Formula & Symmetry & Case & Functional & Remark & Result \\
\hline
ThCr2Si2-type RbCo$_2$Se$_2$ & I4/mmm, #139 & - & PBEsol+DMFT & - & largest lasting moment of a d shell in the paramagnet 1.687 μB; largest instantaneous moment of a d shell 1.952 μB; mass enhancement of the quasiparticles 5.170 \\
Y$_2$CS & R$\bar{3}$m, #166 & $\mathrm{P_{C}}$, substituted fraction x = 1/7 & SevenNet-l3i5+D3(BJ) (machine-learned potential) & - & substitution energy -2.22 eV \\
Nb$_2$W(0 0 1) slab & I4/mmm, #139 & 19.4 Å thick & DFT (r2SCAN) & - & surface energy 2.60 J/m2 \\
Fe$_2$AgS$_3$ & Cmce, #64 & $\mathrm{Zn_{Ag}}$, substituted fraction x = 1/4 & DFT-PBEsol & - & substitution energy -0.63 eV \\
CaAu3Sn3 & P21/m & (010) surface, 9.4 Å film & DFT (r2SCAN) & - & mean distance to the nearest neighbour 2.786 Å; distance between the film's outermost nuclei 7.441 Å; shortest distance between two atoms 2.711 Å \\
Th$_2$N$_2$S & P$\bar{3}$m1, #164 & - & DFT (r2SCAN) & - & volume 19.4 Å³/atom \\
BaIn$_4$Ga$_3$ & P4/mmm, #123 & $\mathrm{V_{In}}^{0}$, supercell of 32 atoms & DFT (r2SCAN) & - & mean outward shift of the defect site's first shell of neighbours -0.092 Å; largest shift of a host atom 0.157 Å \\
Ni3InBi & P-6m2 & (11-20) surface, 4.3 Å film & DFT (r2SCAN) & - & density of states within about 0.2 eV of the Fermi level 0.835 states/eV per atom \\
AgPdAu$_2$Sn$_{16}$ & P2, #3 & - & DFT-PBEsol & - & energy of formation -0.15 eV/atom \\
AuGaTe$_2$ & P1, #1 & $\mathrm{Au_{Ga}}^{0}$ (next to 1 Au and 4 Te), supercell of 32 atoms & PBE0 & doubtful: the k-mesh, or the interpolation on it, may be too coarse & calculated widest gap near the Fermi level 0.635 eV; calculated gap between filled and empty levels 0.188 eV \\
ZrGe$_2$Si$_3$N$_8$ & Imm2, #44 & $\mathrm{C_{N}}$ (next to 1 Ge and 3 Si), substituted fraction x = 1/16 & DFT (r2SCAN) & - & net spin moment of the cell 0.999 μB; largest spin moment on one atom 0.294 μB \\
Ag$_2$HgGeSe$_4$(1 0 0) slab & I$\bar{4}$2m, #121 & 5.9 Å thick & DFT (r2SCAN) & - & mean distance to the nearest neighbour 2.415 Å; distance between the film's outermost nuclei 5.798 Å; shortest distance between two atoms 2.287 Å \\
HgTl(1 1 0) slab & Pm$\bar{3}$m, #221 & 10.6 Å thick & hybrid DFT (HSE06) & - & calculated band gap 0.00 eV \\
Ti$_4$ZnGeC$_2$(11$\bar{2}$0) slab & P$\bar{6}$m2, #187 & 6.1 Å thick & DFT (r2SCAN) & - & surface energy 2.32 J/m2 \\
CoNiPtSi₃(112̄0) surface & R3m & 5.6 Å thick layer & DFT (r2SCAN) & doubtful: the cells may differ in a second way, such as a distortion that only some of them made, so their differences needn't come from the stated change & density of states within about 0.2 eV of the Fermi level 0.589 states/eV per atom \\
CaMgTaN$_3$ & P2$_1$/m, #11 & - & vdW-DF2 & - & calculated smallest direct gap 1.178 eV \\
orthorhombic KCNS & - & $\mathrm{V_{K}}^{0}$, supercell of 32 atoms & DFT-PBEsol & doubtful: the moment doesn't fit the electron count, so bands are partly filled on this k-mesh & net spin moment of the cell 0.557 μB; largest spin moment on one atom 0.038 μB \\
FrLiHgS$_2$ & I$\bar{4}$m2, #119 & - & hybrid DFT (HSE06) & - & calculated widest gap near the Fermi level 2.068 eV; calculated gap between filled and empty levels 2.068 eV \\
Ca$_2$MoO$_5$ & I4mm, #107 & - & r²SCAN+rVV10 & - & onset of strong absorption (10 per μm) 3.843 eV; reflectance at 589 nm 12.26 %; refractive index at 589 nm 2.077; extinction coefficient at 589 nm 0.000; refractive index at 193 nm 2.004; extinction coefficient at 193 nm 0.664 \\
half-Heusler TiNiGe & - & - & HISS & - & calculated band gap 0.83 eV \\
Sr$_2$La$_4$Sn$_3$O$_2$(1 0 1) slab & I4/mmm, #139 & 9.7 Å thick & HISS+SOC & doubtful: it includes the strain energy of another functional's geometry & surface energy 0.75 J/m2 \\
Pb$_3$SSe$_2$ & P2$_1$/m, #11 & - & DFT-PBEsol & - & energy of formation -0.54 eV/atom \\
CaPd$_2$Sb & Pnma, #62 & $\mathrm{Ta_{Ca}}$, substituted fraction x = 1/8 & hybrid DFT (HSE06) & - & density of states within about 0.4 eV of the Fermi level 0.230 states/eV per atom \\
MgCrGaS$_4$ & Imma, #74 & $\mathrm{Br_{S}}$ (next to 1 Cr, 2 Ga and 1 Mg), substituted fraction x = 1/16 & hybrid DFT (HSE06) & doubtful & calculated widest gap near the Fermi level 0.874 eV; net spin moment of the cell 13 μB \\